First-principles data

Crystal  Symmetry  Method  Remark  Result
NiCu2O4  R3m  DFT-r2SCAN  -  maximum local magnetic moment 1.70 μB; volume magnetization μ0M 0.00 T; spin polarization ratio at the Fermi energy (absolute value) 0.0 %
MnNaGe  P6_3/mmc  DFT-r2SCAN  -  maximum local magnetic moment 4.13 μB; volume magnetization μ0M 0.86 T; spin polarization ratio at the Fermi energy (absolute value) 83 %; FM stabilisation energy against the most favourable competing order 90.4 meV per magnetic atom
CoCr2O7  R-3c  r2SCAN+U  the magnetic order is undecided  maximum local magnetic moment 2.58 μB; volume magnetization μ0M 0.00 T; FM stabilisation energy against the most favourable competing order 0.0 meV per magnetic atom
NbMn3Li2O8  C2/m  r2SCAN+U  -  maximum local magnetic moment 3.34 μB; volume magnetization μ0M 0.30 T; FM stabilisation energy against the most favourable competing order -40 meV per magnetic atom
Cr2Ag3F12  P-3  r2SCAN+U  -  maximum local magnetic moment 2.42 μB; volume magnetization μ0M 0.30 T
ThMnN3  Pm-3m  DFT-r2SCAN  -  maximum local magnetic moment 2.12 μB; volume magnetization μ0M 0.00 T; spin polarization ratio at the Fermi energy (absolute value) 0.0 %; FM stabilisation energy against the most favourable competing order -139.3 meV per magnetic atom
Rb3Cr2Cl9  R3m  r2SCAN+U  -  maximum local magnetic moment 2.69 μB; volume magnetization μ0M 0.00 T; FM stabilisation energy against the most favourable competing order -2 meV per magnetic atom
FeK2F6  C2/m  DFT-r2SCAN  -  maximum local magnetic moment 3.11 μB; volume magnetization μ0M 0.00 T; FM stabilisation energy against the most favourable competing order -1 meV per magnetic atom